Calculated properties

dried a-SiO2 with strained, exposed Si atoms and 1.4 free OH groups per nm², O atom (in C8H11O2Si; bonded to C and Si; one of 2 alike) of reacted SiPh(OMe)3 (split into C8H11O2Si (on O) and CH3O (on Si)), coverage 0.69 per nm² by r2SCAN ΔSCF on r2SCAN+rVV10 geometries (remark: not checked against measurements; one small patch, and a learned potential made the glass; the surface is metastable, as it has a lower form; other products may be lower) → initial-state part of the O 1s shift (relative to O bonded to C and Si in gaseous SiPh(OMe)3) -0.24 eV
amorphous InGaZnO4 with 6.9 OH per nm², O atom (in a molecule with no bond to the surface; bonded to H and O; donating an H bond to O; one of 2 alike) of intact adsorbed H2O2, coverage 0.86 per nm² by r2SCAN ΔSCF on r2SCAN+rVV10 geometries (remark: its lab check passed, but had no case like this; one small patch, and a learned potential made the glass; the surface is metastable, as it has a lower form) → initial-state part of BE(O 1s) − BE(substrate O 1s) 1.96 eV
HfO2/SiO2 on s-Si0.75Ge0.25(001) (pseudomorphic to Si), O atom (bonded to 2 Si at 1.64 Å with an angle of 138°; 2.5 Å from the defect's centre; 0.1 Å into the Si0.75Ge0.25 from the Si0.75Ge0.25/SiO2 interface at the channel's lower face) at interstitial H (charge 0; spin moment 1 μB; 1.4 Å into the amorphous SiO2 from the Si0.75Ge0.25/SiO2 interface at the channel's lower face) in a stack by PBEsol ΔSCF on HSE06 geometries (remark: atoms' shifts narrowly missed their lab check; one small model of the interface; the alloy is an ordered stand-in) → initial-state term of ΔEB(O 1s) relative to the same atom in the defect-free model 0.05 eV, O 1s ΔBE, final-state part (with defect minus without, same atom) -0.07 eV
amorphous Al2O3 with 7.2 F per nm², surface O atom (bonded to O and 3 Al; 3.6 Å below the adsorbate-free surface's top heavy atom) beside reacted F2 (split into 2 × F (on Al)), coverage 0.90 per nm² by r2SCAN ΔSCF on r2SCAN+rVV10 geometries (remark: its lab check passed, but had no case like this; one small patch, and a learned potential made the glass; the surface is metastable, as it has a lower form; other products may be lower) → initial-state part of BE(O 1s) − BE(substrate O 1s) 2.19 eV
bare hexagonal La2O3(0001) surface, surface O atom (bonded to H and 3 La; donating an H bond to O; 0.4 Å above the adsorbate-free surface's top heavy atom) beside reacted HCOOH (split into CHO2 (on La) and H (on O)), coverage 0.83 per nm² by r2SCAN ΔSCF on r2SCAN+rVV10 geometries (remark: its lab check passed, but had no case like this; the substrate's O line converged slowly; other products may be lower) → initial-state part of BE(O 1s) − BE(substrate O 1s) 1.26 eV
clean, distorted cubic TaN(100) surface, O atom (bonded to C and Si, and to Ta of the surface; O-C 1.43 Å, O-Si 1.84 Å, O-surface Ta 2.21 Å; one of 2 alike) of intact adsorbed Si(OEt)4, coverage 0.65 per nm² by r2SCAN ΔSCF on r2SCAN+rVV10 geometries (remark: not checked against measurements; the thin slab distorts; the surface is metastable, as it has a lower form; the slab is probably too thin, so it may be 0.4 eV off) → initial-state part of the O 1s shift (relative to O bonded to C and Si in gaseous Si(OEt)4, after adding the adsorbate-free surface's work function) 1.16 eV
amorphous Al2O3 on amorphous InGaZn4O7, O atom (bonded to 1 H at 0.97 Å, 3 Zn at 2.07 to 2.27 Å and 1 In at 2.39 Å; bonded to the added H; 7.0 Å into the amorphous InGaZn4O7 from the interface) at N on O's site with added H (charge +5; spin moment 1 μB; 6.7 Å into the amorphous InGaZn4O7 from the interface) in a stack by PBEsol ΔSCF on HSE06 geometries (remark: atoms' shifts narrowly missed their lab check; one small model of the interface; includes a wider rearrangement of the stack; an unsure alignment; atoms move off their sites) → initial-state term of ΔEB(O 1s) relative to the same atom in the defect-free model 1.74 eV, O 1s ΔBE, final-state part (with defect minus without, same atom) 0.69 eV
bare TiO2 anatase (101) surface, O atom (bonded to C) of intact adsorbed CO, coverage 0.86 per nm² by r2SCAN ΔSCF on r2SCAN+rVV10 geometries → initial-state part of BE(O 1s) − BE(substrate O 1s) 3.24 eV
bare m-HfO2(-111) surface, O atom (in C12H10Co2O6; bonded to C, and to Hf of the surface; O-C 1.17 Å, O-surface Hf 2.55 Å; one of 2 alike) of reacted dicobalt hexacarbonyl tert-butylacetylene (rearranged), coverage 0.76 per nm² by r2SCAN ΔSCF on r2SCAN+rVV10 geometries (remark: its lab check passed, but had no case like this; other products may be lower) → initial-state part of BE(O 1s) − BE(substrate O 1s) 2.98 eV
bare In0.5Ga0.5As(110), O atom (bonded to H and O, and to Ga of the surface) of intact adsorbed H2O2, coverage 0.69 per nm² by r2SCAN ΔSCF on r2SCAN+rVV10 geometries (remark: not checked against measurements; the alloy is an ordered stand-in; at best metastable, as a reacted form is lower) → initial-state term of the O 1s core-level binding-energy shift relative to O with H and O neighbours in gaseous H2O2 1.51 eV
beta-Ga2O3 (C2/m), rhenium replacing gallium (ReGa), charge +4, on the Ga site with 4 O at 1.84 to 1.87 Å, atom: O with 1 Re at 1.75 Å, 1.7 Å from the defect by r2SCAN ΔSCF (remark: such values missed their lab check) → initial-state component of the oxygen 1s XPS chemical shift, referenced to the same crystallographic site in the defect-free host 4.05 eV
GeO2 film on the Ge(001) substrate in model 2, O atom (bonded to 2 Ge at 1.75 Å with an angle of 123°; 3.7 Å from the defect's centre; 1.8 Å into the amorphous GeO2 from the interface) at a Ge dangling bond (backed by three Ge) (charge 0; spin moment 1 μB; at the interface) in a stack by PBEsol ΔSCF on HSE06 geometries (remark: atoms' shifts narrowly missed their lab check; one small model of the interface) → initial-state contribution to the O 1s core-level shift relative to the mean line position inside defect-free amorphous GeO2 -0.15 eV, final-state term in ΔEB(O 1s), taking the interior mean of the defect-free amorphous GeO2 as zero -0.55 eV
amorphous Hf0.5Zr0.5O2 on an amorphous SiO2 substrate, O atom (bonded to 3 Zr at 2.06 to 2.13 Å; 3.1 Å from the defect's centre; 5.5 Å into the amorphous Hf0.5Zr0.5O2 from the interface) at interstitial H (charge -2; spin moment 1 μB; 4.5 Å into the amorphous Hf0.5Zr0.5O2 from the interface) in a stack by PBEsol ΔSCF on HSE06 geometries (remark: atoms' shifts narrowly missed their lab check; one small model of the interface; includes a wider rearrangement of the stack) → initial-state contribution to the O 1s core-level shift relative to the mean line position inside defect-free amorphous Hf0.5Zr0.5O2 -0.42 eV, final-state term in ΔEB(O 1s), taking the interior mean of the defect-free amorphous Hf0.5Zr0.5O2 as zero -0.04 eV
simulation model 2 of a non-crystalline SiO2 layer over non-crystalline InGaZnO4, O atom (bonded to 2 Si at 1.61 to 1.65 Å with an angle of 142°; 2.7 Å from the defect's centre; 1.0 Å into the amorphous SiO2 from the interface) at an O vacancy with added N (charge 0; spin moment 1 μB; 1.8 Å into the amorphous SiO2 from the interface) in a stack by PBEsol ΔSCF on HSE06 geometries (remark: atoms' shifts narrowly missed their lab check; one small model of the interface; includes this model's interface dipole) → initial-state contribution to the O 1s core-level shift relative to the mean line position inside defect-free amorphous InGaZnO4 -0.11 eV, final-state term in ΔEB(O 1s), taking the interior mean of the defect-free amorphous InGaZnO4 as zero 1.32 eV
amorphous HfO2 on an amorphous InGa3Zn2O8 substrate, O atom (bonded to 1 H at 0.97 Å, 1 Zn at 2.02 Å, 1 In at 2.18 Å and 1 Hf at 2.30 Å; bonded to the added H; 0.1 Å into the amorphous InGa3Zn2O8 from the interface) at a Ga vacancy with added H (charge +1; spin moment 1 μB; 1.4 Å into the amorphous InGa3Zn2O8 from the interface) in a stack by PBEsol ΔSCF on HSE06 geometries (remark: atoms' shifts narrowly missed their lab check; one small model of the interface; includes a wider rearrangement of the stack; atoms move off their sites; the passivant doesn't stay bonded at the defect) → initial-state contribution to the O 1s core-level shift relative to the mean line position inside defect-free amorphous InGa3Zn2O8 0.71 eV, final-state term in ΔEB(O 1s), taking the interior mean of the defect-free amorphous InGa3Zn2O8 as zero 0.66 eV
fluorinated bixbyite Y2O3(111) at a bridging F coverage of 3.1 nm⁻², O atom (in C5HF6O2; bonded to C, and to Y of the surface; one of 2 alike) of reacted hexafluoroacetylacetone (enol) (split into C5HF6O2 (on Y) and H (on O)), coverage 0.52 per nm² by r2SCAN ΔSCF on r2SCAN+rVV10 geometries (remark: its lab check passed, but had no case like this; other products may be lower) → initial-state part of BE(O 1s) − BE(substrate O 1s) 2.30 eV
amorphous ZrO2 on amorphous SiO2, O atom (bonded to 3 Zr at 1.96 to 2.18 Å; 3.3 Å from the defect's centre; 1.5 Å into the amorphous ZrO2 from the interface) at an O vacancy (charge +1; spin moment 1 μB; 2.8 Å into the amorphous ZrO2 from the interface) in a stack by PBEsol ΔSCF on HSE06 geometries (remark: atoms' shifts narrowly missed their lab check; one small model of the interface; includes a wider rearrangement of the stack; atoms move off their sites) → initial-state term of ΔEB(O 1s) relative to the same atom in the defect-free model 0.59 eV, O 1s ΔBE, final-state part (with defect minus without, same atom) 0.03 eV